DFT results

According to rev-vdW-DF2, the band of the symmetric Hf-N stretch of N bonded to two C and Hf (mixed with the rock of CH3 bonded to N; symmetric N-C stretch of CH3 bonded to N; one mode per cell) at the reacting site after the step Zn-O-H* + Hf(NMe2)4 → Zn-O-Hf(NMe2)3* + HNMe2 (earlier: ZnMe2 binds at O-H and loses Me as CH4, then H2O replaces the grafted group's Me with OH, releasing CH4) on α-cristobalite SiO2(101) with 4.9 single silanols per nm² (1.6 nm² cell) (remark: the product may have lower forms) has a mean length of the stretching bonds of 2.044 Å.
According to r²SCAN+rVV10, the band of the N-H stretch of weakly hydrogen-bonded NH bonded to two Si (3 modes per cell) at the reacting site after the step N-H* + HfCl4 → N-HfCl3* + HCl on β-Si3N4(10-10) with 4.5 NH2 and 4.5 NH per nm² (1.3 nm² cell) (remark: the product may have lower forms) has a mean length of the stretching bonds of 1.014 Å, a Cartesian force constant between the bond's two atoms (along the bond) of 40.7 eV/Å² and a hydrogen-bond length from H to Cl of 2.50 Å.
According to rev-vdW-DF2, the band of the Si-H stretch of SiH bonded to three Si (one mode per cell) at the reacting site after the step O-H* + O-HfCl3* → (O)2HfCl2* + HCl (earlier: HfCl4 binds at O-H and loses Cl as HCl) on Si(100)-(2×1) with coadsorbed OH and H (one pair per dimer, all OH along one edge of the dimer row) (1.2 nm² cell) (remark: the product may have lower forms) has a mean length of the stretching bonds of 1.506 Å.
According to rev-vdW-DF2, the band of the antisymmetric C-H stretch of CH2 bonded to C and Si (mixed with the antisymmetric C-H stretch of CH2 bonded to two C; one mode per cell) at the reacting site after the step O-H* + Si(nPr)Cl3 → O-Si(nPr)Cl2* + HCl on hydroxylated monoclinic HfO2(-111), with 2.3 terminal OH and 2.3 bridging OH per nm² (1.3 nm² cell) (remark: the product may have lower forms) has a mean length of the stretching bonds of 1.106 Å.